Calculated properties

Within rev-vdW-DF2, the band of the bend of OH bonded to Si (mixed with the twist of CH2 bonded to C and N; the highest in wavenumber of 3 such; one mode per cell) at the reacting site after the step O-H* + SiMe3(NC4H8) → O-SiMe2(NC4H8)* + CH4 on OH-terminated amorphous SiO$_2$ (4.1 OH nm⁻²) (1.5 nm² supercell) (remark: not checked against measurements; one small patch, and a learned potential made the glass; the product may have lower forms) is found to have a surface-normal component of the infrared intensity per cell of 24 km/mol.
Within rev-vdW-DF2, the band of the antisymmetric Si-O stretch of O bonded to C and Si (mixed with the skeletal bend at Si bonded to C, N and two O; one mode per cell) at the reacting site after the step N-H* + Si(nPr)(OMe)3 → N-Si(nPr)(OMe)2* + MeOH on β-Si3N4(0001) with 6.0 NH2 and 6.0 NH per nm² (1.5 nm² cell) (remark: not checked against measurements; the product may have lower forms) is found to have a surface-normal component of the infrared intensity per cell of 5.8 km/mol.
The band of the skeletal bend at C bonded to two C, N and two W (mixed with the skeletal bend at W bonded to N and 10 W; the 2nd highest in wavenumber of 3 such; one mode per cell) at the reacting site after the step aniline → NHPh* + H* (aniline dissociates at a bond to H) on clean W(110) (1.1 nm² supercell) was studied in r2SCAN+rVV10 (remark: not checked against measurements; the product may have lower forms), where its surface-normal component of the infrared intensity per cell equals 0.0 km/mol.
Within rev-vdW-DF2, the band of the umbrella of CH3 bonded to N (mixed with the antisymmetric deformation of CH3 bonded to N; 7 modes per cell) at the reacting site after the step Ti(NMe2)4 → Ti(NMe2)3* + NMe2* on clean Ir(111) (1.0 nm² supercell) (remark: not checked against measurements; the product may have lower forms) is found to have a surface-normal component of the infrared intensity per cell of 1.7 km/mol.
The band of the torsion of OH bonded to Ga (one mode per cell) at the reacting site before the step O-H* + HfCl4 → O-HfCl3* + HCl on OH-terminated amorphous InGaZnO$_4$ (6.9 OH nm⁻²) (1.2 nm² supercell) was studied in DFT-PBEsol (remark: not checked against measurements; one small patch, and a learned potential made the glass; rough, from few k-points), where its total in-plane IR intensity per cell (both components added) equals 120 km/mol.
Within rev-vdW-DF2, the band of the symmetric Mo-O stretch of O bonded to Mo and Ru (one mode per cell) at the reacting site before the step MoO2Cl* → MoO2* + Cl* (earlier: MoO2Cl2 dissociates at its bond to Cl) on clean Ru(0001) (1.0 nm² supercell) (remark: not checked against measurements) is found to have a surface-normal component of the infrared intensity per cell of 1.0 km/mol.
The band of the C-C stretch of CH3 bonded to C (one mode per cell) at the reacting site after the step O-SiMe3* + ZnEt2 → O-ZnEt* + SiMe3Et (earlier: SiMe3(NMe2) binds at O-H and loses NMe2 as HNMe2) on hydroxylated α-Al2O3(0001), with 15.3 bridging OH per nm² (1.4 nm² cell) was studied in DFT-PBEsol (remark: not checked against measurements; another conformer than in r2SCAN+rVV10; the product may have lower forms; rough, from few k-points), where its total in-plane IR intensity per cell (both components added) equals 4.6 km/mol.
The band of the skeletal bend at N bonded to two C and Hf (mixed with the skeletal bend at Hf bonded to three N and Si; the 3rd highest in wavenumber of 3 such; 2 modes per cell) at the reacting site after the step Si-H* + Hf(NEt2)4 → Si-Hf(NEt2)3* + HNEt2 on Si(100)-(2×1), with one H on each dimer atom (1.2 nm² cell) was studied in r2SCAN+rVV10 (remark: not checked against measurements; the product may have lower forms), where its surface-normal component of the infrared intensity per cell equals 2.9 km/mol.
Within r2SCAN+rVV10, the band of the bend of OH bonded to two Hf (the 3rd highest in wavenumber of 5 such; one mode per cell) at the reacting site before the step O-HfCl3* + H2O → O-HfCl2(OH)* + HCl (earlier: HfCl4 binds at O-H and loses Cl as HCl) on OH-terminated amorphous HfO$_2$ (6.7 OH nm⁻²) (1.2 nm² supercell) (remark: not checked against measurements; one small patch, and a learned potential made the glass) is found to have a surface-normal component of the infrared intensity per cell of 49 km/mol.
Within DFT-PBEsol, the band of the Mo-N stretch of N bonded to two C and two Mo (mixed with the skeletal bend at N bonded to two C and two Mo; one mode per cell) at the reacting site after the step NMe2* → MeN=CH2* + H* (earlier: NMe2 is adsorbed alone) on clean Mo(110) (1.1 nm² supercell) (remark: not checked against measurements; the product may have lower forms) is found to have a surface-normal component of the infrared intensity per cell of 0.0 km/mol.
Within DFT-PBEsol, the band of the C-H stretch of CH3 bonded to N (the highest in wavenumber of 6 such; one mode per cell) at the reacting site after the step Hf(NMe2)4 → Hf(NMe2)3* + NMe2* on bare AlN(10$\bar{1}$0) (0.9 nm² supercell) (remark: not checked against measurements; the product may have lower forms; rough, from few k-points) is found to have a total in-plane IR intensity per cell (both components added) of 3.5 km/mol.